Q: What does hybrid DFT (HSE06) give for an O vacancy near the interface of monoclinic HfO2(001) on amorphous SiO2 (3.5 Å into the monoclinic HfO2 from interface 2, at a site bonded to 3 Hf) (remark: one site in one model; the defect moves or rebonds away from this site; a nearby site is lower; a lower state of another sort isn't counted; this method missed its lab check)?
A: The ε(+2/+1) − E_VBM (monoclinic HfO2) is 3.99 eV, the (+2/+1) trap depth below the conduction band of monoclinic HfO2 (E_C − E_T) is 1.69 eV, the Fermi level above the amorphous SiO2 VBM at which charge states +2 and +1 have equal formation energy is 4.59 eV and the CTL (+2/+1) depth below the a-SiO2 CBM is 2.88 eV.